formula & case & method & remark & Ta 4f7/2 core-level binding energy (CLBE, Fermi-level reference, aligned to one measured peak) [eV] \\
\hline
bare cubic TaN(100), distorted & surface Ta atom (bonded to 5 N and H, and to C of the adsorbate; 0.7 Å below the adsorbate-free surface's top heavy atom) beside intact adsorbed Pt(MeCp)Me3, coverage 0.65 per nm² & PBEsol ΔSCF on r2SCAN+rVV10 geometries & its lab check passed, but had no case like this; the thin slab distorts; the surface is metastable, as it has a lower form; partly dissociated, with a bond stretched by over 18%; the slab is probably too thin, so it may be 0.4 eV off; its calibration, in a metal, may not carry over & 23.87 \\